Calculated properties

compound  space group  theory  n(Ba 5p) per atom summed over filled states  DOS-weighted average of E − E_F over occupied Ba 5p states [eV]  n(Pd 4d) per atom summed over filled states  DOS-weighted average of E − E_F over occupied Pd 4d states [eV]  n(In 5s) per atom summed over filled states  DOS-weighted average of E − E_F over occupied In 5s states [eV]
Ba2Pd3In  R-3m  r²SCAN  5.9  -14.05  9.5  -2.95  1.3  -6.01